Simulation summary

| formula | symmetry | system | functional | remark | result | experiment |
|---|---|---|---|---|---|---|
| Ca₆Al₂O | C2/m, No. 12 | point defect S_O, 1 of 4 replaced | r2SCAN+D3(BJ) | - | density of states N(E) averaged over approximately EF ± 0.4 eV 0.703 states/eV per atom | - |
| La2ZnPtO6 | R-3 | (11-20) surface, 8.5 Å film | HISS+SOC | - | calculated electronic band gap 2.94 eV | - |
| Sn | Cmcm, No. 63 | - | PET-OMat-S (machine-learned potential) | - | compression modulus 31 GPa | Sn (I41/amd): bulk modulus = 53 GPa |
| ordered Sn₀.₄Ge₀.₆ | C2/m, No. 12 | point defect Si_Ge (site 2 of 3), 1 of 18 replaced | r2SCAN | doubtful: the average over energy may be far from the value at the Fermi level itself, and can even change the other way | density of states N(E) averaged over approximately EF ± 0.4 eV 0.081 states/eV per atom | - |
| LaCrF6 | Fm-3m | (001) surface, 12.6 Å film | PBEsol | - | net magnetic moment μ 0.38 μ_B/atom | - |
| purple gold (AuAl₂) | - | point defect Nb_Al, 1 of 16 replaced | vdW-DF-C09 | - | density of states N(E) averaged over approximately EF ± 0.4 eV 0.308 states/eV per atom | - |
| CrPt5 | Cmmm | - | PBEsol | - | density of states N(E) averaged over approximately EF ± 0.2 eV 1.353 states/eV per atom; spin polarisation in the vicinity of the Fermi level 39.71 %; Voigt–Reuss–Hill shear modulus 98.88 GPa; VRH Young's modulus 264.1 GPa; highest spin moment of any atom 2.459 μ_B; VRH Poisson's ratio 0.335 | - |
| β-InSe | P6₃/mmc, No. 194 | point defect Co_In, 1 of 16 replaced | PBEsol+SOC | - | net spin magnetic moment per cell 2.008 μ_B; highest spin moment of any atom 1.893 μ_B; highest atom-resolved orbital moment mL in absolute value 0.192 μ_B | - |
| RuCu2Al6 | P-3m1 | - | PBEsol | doubtful | density of states N(E) averaged over approximately EF ± 0.2 eV 0.384 states/eV per atom | - |
| WMo2AlN4 | P3m1 | (11-20) surface, 7.4 Å film | HSE06 | doubtful: a missing or small moment may come from starting with too little spin, or none | calculated electronic band gap 0.00 eV | - |
| Y6PSe3S2 | C2/m | neutral N interstitial, 36-atom cell, from the pure elements | OFR2 | doubtful: it includes the strain energy of another functional's geometry | defect formation energy -0.75 eV | - |
| TaIrO₄ | C2/m, No. 12 | - | sX-LDA | - | calculated Eg (direct) 2.727 eV | - |
| scheelite-type RbO₄I | - | (001) face, 6.5 Å thick film | HSE06 | - | electron affinity χ 3.99 eV | - |
| CsBr | - | (10-10) film, about 13 Å thick, with K for the outermost Cs | HSE06 | - | calculated electronic band gap 5.08 eV | - |
| ZnPo | F-43m | (110) surface, 20.0 Å film | HISS | - | calculated Eg (direct) 1.268 eV | - |
| Ti₂IrGe₂ | P4/mnc, No. 128 | (100) face, 12.8 Å thick film | HSE06 | doubtful: it includes the strain energy of another functional's geometry | E_surf 1.59 J/m^2 | - |